CoRu₂Al₃ (P4/mmm) by r2SCAN meta-GGA => Co–Al nearest-neighbor distance 2.51 Å, Ru–Al nearest-neighbor distance 2.55 Å
Ba₄Y₂Fe₂O₁₁ (Pmc2₁) by r2SCAN+U => shear elastic modulus 54.4 GPa, Young modulus 138 GPa, transverse contraction ratio 0.27, density ρ 5.65 g/cc, inverse volume compressibility 99.8 GPa, Ranganathan–Ostoja-Starzewski anisotropy index 0.09
Be2(BO3)Br (R-3c) by r2SCAN meta-GGA => unsigned quadrupole coupling constant (QCC) of B 2.54 MHz, highest nuclear quadrupole resonance frequency of boron 1.27 MHz, O-site V_zz 6.28 ×10²¹ V/m², EFG asymmetry parameter η at the O site 0.76, unsigned quadrupole coupling constant (QCC) of O 3.89 MHz, highest nuclear quadrupole resonance frequency of oxygen 1.07 MHz
Rb₃NiO₂ (P4₂/mnm) by r2SCAN+rVV10 => m_e* (∥ ab) 3.1 m_0, electron m* (∥ c) 6.6 m_0